isolated system of one neutral boron atom and one neutral lutetium atom, lowest electronic state found
functional: scalar-relativistic r²SCAN
excitation energy from the lowest to the next electron configuration found at 0.15 Å: 0.49 eV
excitation energy from the lowest to the next electron configuration found at 0.2 Å: 0.01 eV
excitation energy from the lowest to the next electron configuration found at 0.25 Å: 0.46 eV
excitation energy from the lowest to the next electron configuration found at 0.3 Å: 0.12 eV
excitation energy from the lowest to the next electron configuration found at 0.35 Å: 0.65 eV
excitation energy from the lowest to the next electron configuration found at 1.4 Å: 0.96 eV

an isolated pair of neutral Ca and Tc atoms, lowest electronic state found
functional: scalar-relativistic r²SCAN
excitation energy from the lowest to the next electron configuration found at 1.6 Å: 0.86 eV
excitation energy from the lowest to the next electron configuration found at 1.8 Å: 0.16 eV
excitation energy from the lowest to the next electron configuration found at 2 Å: 0.83 eV
excitation energy from the lowest to the next electron configuration found at 2.2 Å: 0.54 eV